Computed values

AuS2 [Pa-3]
functional: DFT-PBEsol
lowest optical phonon at the zone centre (negative if imaginary): 36.78 cm⁻¹